[PET-OMAD-S (machine-learned potential)] Ba2Nb5O9 [P4/mmm], W substituting for Nb (5-fold site), 1 in 10: substitutional energy = 1.85 eV
[PBEsol] Cd4Te2SSe [Cm]: hole effective mass mh* harmonically averaged over directions = 0.173 m0, maximum zone-centre vibrational frequency of the computational cell = 247.1 cm^-1, E_mix (ref. Cd4S3Se and Cd4Te3Se, both Cm) = 18.74 meV per atom
[PET-MAD-S 1.6 (machine-learned potential)] TaNb2Ge2 [P4/mbm]: atomic volume = 16.6 A^3/atom
[r2SCAN+rVV10] Y2CoS2Te2O14 [P-1], Lu substituting for Y, 1 in 4: total magnetic moment per cell = 6 Bohr magnetons, largest single-site spin moment (m_max) = 2.640 Bohr magnetons
[PBEsol] Al2ZnCu2 [Pmmn]: formation energy per atom = -0.16 eV per atom
[HSE06] K3ScCl6 [R-3]: lattice parameter along the a axis = 7.729 angstrom, cell length c = 18.08 angstrom
[HSE06] In3BiTe4 [I4/mmm], neutral Bi vacancy, 32-atom cell, from the pure elements (remark: doubtful: it includes the strain energy of another functional's geometry): defect formation enthalpy ΔHf = -0.06 eV
[HISS] cotunnite-type CaF2, Ca-site Ga (GaCa), 1 in every 8 substituted: computed largest energy gap near the Fermi level = 4.392 eV, computed HOMO-LUMO energy gap ΔEHL = 2.923 eV, total magnetic moment per cell = 1 Bohr magnetons, largest single-site spin moment (m_max) = 0.289 Bohr magnetons [measured: undoped CaF2 (Fm-3m): band gap = 12.0 eV (298 K)]
[r2SCAN] Na3Bi [P-3c1], Si substituting for Bi, 1 in 6 (remark: doubtful: differences from other cells or methods may come from unequal k-meshes, smearings or other settings): largest single-site spin moment (m_max) = 0.409 Bohr magnetons
[r2SCAN] Sr3Rh2Zn [R-3c], Ca substituting for Sr, 1 in 12: substitutional energy = -0.07 eV
[MACE-MPA-0 (machine-learned potential)] BiIrSe [P213], Bi-site Pb (PbBi), 1 in every 8 substituted: substitutional energy = 0.46 eV
[PBEsol] Co2RhLa6 [P-31m], La-site Zr (ZrLa), 1 in every 18 substituted: density of states within about 0.4 eV of the Fermi energy = 1.014 states/eV per atom